First-principles data

At the HSE level, a $\mathrm{Be_{C}}$ center in cubic diamond (C) (charge -1, spin 1/2, about C3v symmetry, nucleus: C with 3 C at 1.50 Å and 1 Be at 1.79 Å, with the most spin) shows a ¹³C hyperfine A-tensor eigenvalue closest to zero of 64.0 MHz, an A(¹³C) principal value (second largest in magnitude) of 64.0 MHz, a principal ¹³C hyperfine coupling constant of largest magnitude of 220 MHz and a core contribution to A$_{iso}$(¹³C) of -59.1 MHz.